Calculated properties

| Crystal | System | Method | Remark | Result |
|---|---|---|---|---|
| In-Ga-Zn oxide (amorphous, 1:1:2 metal atomic ratio) | In atom (neighbours O at 2.07, 2.08, 2.25 and 2.26 Å; H at 1.71 Å; nearest metal Zn at 2.96 Å; 1.71 Å from the defect) at an O vacancy holding two H (charge 0; as two H on metals; the missing O was bonded to 2 In and 2 Zn; nearest metals Zn at 2.1 Å, Zn at 2.2 Å, In at 2.2 Å, In at 2.5 Å and Zn at 3.5 Å) | LAK on r2SCAN geometries | such values missed their lab check, which had only other elements; a learned potential made the glass; the sign means little, as η is near 1 | ¹¹⁵In quadrupolar coupling constant C_Q 275 MHz; asymmetry η$_Q$ of the quadrupole coupling tensor 0.97 |
| bilayer SnS$_2$ (antiparallel, AbC AcB stacking) | vertical pressure P$_z$ = 2 GPa, site labels in bottom-up order, uppercase anions | rev-vdW-DF2 | not checked against measurements; sensitive to the choice of valence shells | distance from the top atomic plane of the lower layer to the bottom atomic plane of the upper layer 2.660 Å |
| wurtzite AlN with B on 8.33% of the cation sites and Y on 8.33% of the cation sites | stress-free, one quasi-random Al40B4Y4N48 cell | hybrid DFT (HSE06) | - | low-frequency dielectric constant for E ⊥ c, clamped cell 9.14; static dielectric constant parallel to c at constant strain, ε$_∥$^S 10.57 |
| In-Ga-Zn oxide (amorphous, 2:2:1 metal atomic ratio) | O atom (bonded to 1 In, 1 Ga and 2 Zn at 1.94 to 2.29 Å), pristine, quenched model 4 | r2SCAN with semicore states | such values missed their lab check; a learned potential made the glass | ¹⁷O NMR quadrupolar coupling parameter C_Q 2.88 MHz |